Task: estimate the r²SCAN result for tetragonal RuGa3 in P4_2/mnm (T = 600 K).
Answer: 50% thermal conductivity accumulation frequency at 100 nm grain size 67 cm^-1 and 90% thermal conductivity accumulation frequency at 100 nm grain size 196 cm^-1

Q: What does r²SCAN give for orthorhombic MgCuP in Pnma (T = 300 K)?
A: The 50% thermal conductivity accumulation frequency at 100 nm grain size is 65 cm^-1 and the 90% thermal conductivity accumulation frequency at 100 nm grain size is 240 cm^-1.

Q: What does r2SCAN+rVV10 give for tetragonal CuInGeSe4 in I-4 (T = 600 K)?
A: The 50% thermal conductivity accumulation frequency at 100 nm grain size is 37 cm^-1 and the 90% thermal conductivity accumulation frequency at 100 nm grain size is 65 cm^-1.

Task: estimate the r²SCAN result for monoclinic thallium tetrafluoroaluminate in C2/c (T = 300 K).
Answer: 50% thermal conductivity accumulation frequency at 100 nm grain size 315 cm^-1 and 90% thermal conductivity accumulation frequency at 100 nm grain size 505 cm^-1

Q: What does r²SCAN give for alpha-iron tetraphosphide (T = 300 K)?
A: The 50% thermal conductivity accumulation frequency at 100 nm grain size is 162 cm^-1 and the 90% thermal conductivity accumulation frequency at 100 nm grain size is 268 cm^-1.

Q: What does r²SCAN give for cubic TaPtGa in F-43m (T = 300 K)?
A: The 50% thermal conductivity accumulation frequency at 100 nm grain size is 91 cm^-1 and the 90% thermal conductivity accumulation frequency at 100 nm grain size is 154 cm^-1.

Q: What does r²SCAN give for trigonal BaTiIrO6 in P312 (T = 300 K)?
A: The 50% thermal conductivity accumulation frequency at 100 nm grain size is 55 cm^-1 and the 90% thermal conductivity accumulation frequency at 100 nm grain size is 149 cm^-1.

Task: estimate the r2SCAN+rVV10 result for trigonal ordered Cd0.5Zn0.5Te in P3m1 (T = 300 K).
Answer: 50% thermal conductivity accumulation frequency at 100 nm grain size 42 cm^-1 and 90% thermal conductivity accumulation frequency at 100 nm grain size 90 cm^-1